Simulation summary

ZrSnS2Te2 (Pm, No. 6), 2D sheet, thickness of 3 layers by rVV10 (remark: doubtful) -> cleaving energy 0.4 J/m^2
GeC (P2/m, No. 10), 2D sheet, thickness of 2 layers by rVV10 -> cleaving energy 0.5 J/m^2
Ga3TeSeS (Cm, No. 8), 2D sheet, thickness of 2 layers by HSE06+D3 -> cleaving energy 0.2 J/m^2
Hf3PtSe8 (C2/m, No. 12), 2D sheet, thickness of 2 layers by r2SCAN+D3(BJ) -> cleaving energy 0.4 J/m^2
1T''-VTe2, 2D sheet, thickness of 2 layers by rVV10 (remark: doubtful) -> cleaving energy 0.6 J/m^2
Mg3H4Si2O9 (P31m, No. 157), 2D sheet, thickness of 2 layers by SevenNet-l3i5+D3(BJ) (machine-learned potential) -> cleaving energy 0.8 J/m^2
PtSSe (P-3m1, No. 164), 2D sheet, thickness of 4 layers by r2SCAN+D3(BJ) -> cleaving energy 0.4 J/m^2
AlPSiS (P3m1, No. 156), 2D sheet, thickness of 3 layers by HSE06+D3 -> cleaving energy 0.3 J/m^2
Mg2SeI2 (R-3m), sheet, 1 layer by HSE06+D3 -> cleaving energy 0.2 J/m^2
LuH2Br (R-3m), sheet, 1 layer by r2SCAN+D3(BJ) -> cleaving energy 0.3 J/m^2
Bi5SbS3Te6 (Cm), sheet, 1 layer by LDA -> cleaving energy 0.3 J/m^2
TiS2 (P63mc, No. 186), 2D sheet, thickness of 3 layers by r2SCAN+D3(BJ) -> cleaving energy 0.4 J/m^2
BiSb2GaTe6 (P1), sheet, 2 layers by rVV10 -> cleaving energy 0.4 J/m^2
MgSn4ZnO6 (Cm, No. 8), 2D sheet, 1 monolayer by rVV10 -> cleaving energy 0.4 J/m^2
CdI2 (P-3m1, No. 164), 2D sheet, 1 monolayer by rVV10 -> cleaving energy 0.3 J/m^2
PbCdSn2S4 (Pm, No. 6), 2D sheet, thickness of 2 layers by rVV10 (remark: doubtful: this method may have relaxed the cell to another structure than the given one) -> cleaving energy 0.6 J/m^2